DFT results

1. a-SiO₂ slab with 4.1 surface OH per nm², reaction [C2H2N3]* + Hf(NMe2)4 → NMe2* + [C2H2N3]Hf(NMe2)3 (Hf(NMe2)4 = tetrakis(dimethylamido)hafnium) at a full inhibitor layer of 1,2,4-triazole (bound by triazole + OH* → C2H2N3* + H2O; 3.4 per nm²), cell footprint 1.45 nm², gas pressure set to 10 Pa: transition-state theory on HSE06-D3(BJ)//r²SCAN+rVV10 (remark: not checked against measurements; from a constrained structure, not a true saddle; one patch of a glass that a learned potential made; the slab has a lower form; with estimated vibrations) log10 of the net rate per site in s⁻¹, ignoring competing reactions (150 °C) -4.9, log10 of the net rate per site in s⁻¹, ignoring competing reactions (250 °C) -4.9, log10 of the net rate per site in s⁻¹, ignoring competing reactions (350 °C) -4.9
2. non-crystalline Si₃N₄ with 4.3 surface NH₂ and 4.3 surface NH per square nanometer, reaction [C2H3O2]* + HfCl4 → Cl* + [C2H3O2]HfCl3 at a full inhibitor layer of acetic acid (bound by AcOH + NH2* → C2H3O2* + NH3; 4.3 per nm²), cell footprint 1.16 nm², gas pressure set to 10 Pa: transition-state theory on rev-vdW-DF2//r²SCAN+rVV10 (remark: not checked against measurements; its edge-sharing tetrahedra may be unusually reactive; one patch of a glass that a learned potential made; the slab has a lower form; with estimated vibrations) log10 of the net rate per site in s⁻¹, ignoring competing reactions (150 °C) -19.4, log10 of the net rate per site in s⁻¹, ignoring competing reactions (250 °C) -13.3, log10 of the net rate per site in s⁻¹, ignoring competing reactions (350 °C) -10.5
3. clean Ru(0001) surface, reaction HfCl4 → HfCl3* + Cl* at a full inhibitor layer of trimethoxy(propyl)silane (bound by Si(nPr)(OMe)3 → SiC6H15O3* + ½ H2; 1.9 per nm²), cell footprint 1.57 nm², gas pressure set to 10 Pa: transition-state theory on rev-vdW-DF2//r²SCAN+rVV10 (remark: not checked against measurements; from a constrained structure, not a true saddle; the inhibitors move aside, over an unknown barrier; the top may be a constrained point on the way into the layer; with estimated vibrations) log10 of the net rate per site in s⁻¹, ignoring competing reactions (150 °C) -1.5, log10 of the net rate per site in s⁻¹, ignoring competing reactions (250 °C) -1.1, log10 of the net rate per site in s⁻¹, ignoring competing reactions (350 °C) -1.0
4. a-Al₂O₃ slab with 7.2 surface OH per nm², reaction O-[C4H12NSi]* + Hf(NMe2)4 → O-Hf(NMe2)3* + [C4H12NSi]NMe2 (Hf(NMe2)4 = tetrakis(dimethylamido)hafnium) at a full inhibitor layer of bis(dimethylamino)dimethylsilane (bound by SiMe2(NMe2)2 + H* → SiC4H12N* + C2H7N; 1.8 per nm²), cell footprint 1.11 nm², gas pressure set to 10 Pa: transition-state theory on ωB97M-V//r²SCAN+rVV10 (remark: not checked against measurements; from a constrained structure, not a true saddle; one patch of a glass that a learned potential made; the slab has a lower form; with estimated vibrations) log10 of the net rate per site in s⁻¹, ignoring competing reactions (150 °C) -19.4, log10 of the net rate per site in s⁻¹, ignoring competing reactions (250 °C) -17.0, log10 of the net rate per site in s⁻¹, ignoring competing reactions (350 °C) -15.4
5. clean W(110) surface, reaction SiMe2(C2H4CF3)(NMe2) → SiC6H13NF3* + CH3* (SiMe2(C2H4CF3)(NMe2) = (dimethylamino)dimethyl(3,3,3-trifluoropropyl)silane), cell footprint 1.13 nm², gas pressure set to 10 Pa: transition-state theory on optB88-vdW//r²SCAN+rVV10 (remark: r2SCAN+rVV10 missed its lab check on sticking probabilities; with estimated vibrations) log10 of the net rate per site in s⁻¹, ignoring competing reactions (150 °C) -0.2, log10 of the net rate per site in s⁻¹, ignoring competing reactions (250 °C) -0.9, log10 of the net rate per site in s⁻¹, ignoring competing reactions (350 °C) -1.3, log10 of the net rate per site in s⁻¹, ignoring competing reactions (450 °C) -1.6
6. a-HfO₂ slab with 6.7 surface OH per nm², reaction MoO2Cl2 → MoO2Cl* + Cl* at a full inhibitor layer of butylphosphonic acid (bound by BuPO3H2 + OH* → PC4H10O3* + H2O; 3.3 per nm²), cell footprint 1.19 nm², gas pressure set to 10 Pa: transition-state theory on r²SCAN+rVV10 (remark: not checked against measurements; an unconfirmed saddle; one patch of a glass that a learned potential made; the product can fall back, so it assumes a further step that takes 1 s; with estimated vibrations) log10 of the net rate per site in s⁻¹, ignoring competing reactions (250 °C) -6.2, log10 of the net rate per site in s⁻¹, ignoring competing reactions (400 °C) -7.9, log10 of the net rate per site in s⁻¹, ignoring competing reactions (550 °C) -8.9